Formula & Symmetry & Method & Remark & Energy of formation [eV/atom] \\
\hline
TlInPBi & #9 & r²SCAN & - & 0.00 \\
L12 ZrIr3 & Pm-3m & LDA & - & -0.77 \\
RhCu2Al4 & I4/mmm & HSE & doubtful: it includes the strain energy of another functional's geometry & -0.48 \\
TaMoInC & #187 & MS0 & - & -0.15 \\
Li$_{3}$MoO$_{3}$F$_{3}$ & #146 & RPA@r2SCAN & - & -2.61 \\
TiSn2S2Se4 & C2/m & PET-OMat-S (machine-learned potential) & doubtful: it includes the strain energy of another functional's geometry & -0.55 \\
Ag$_{2}$ZnSnSe$_{3}$S & #8 & BEEF-vdW & - & -0.37 \\
NaCuS & #194 & r²SCAN & - & -0.81 \\
AgCd$_{2}$GaSe$_{4}$ & #121 & vdW-DF3-opt1 & - & -0.47 \\
VMo$_{2}$Co$_{9}$ & #164 & optB86b-vdW & doubtful: it includes the strain energy of another functional's geometry & -0.10 \\
Zr$_{3}$MoIn$_{2}$C$_{2}$ & #156 & r²SCAN & - & -0.66 \\
InGaSTe & #164 & r2SCAN+D3(BJ) & - & -0.48 \\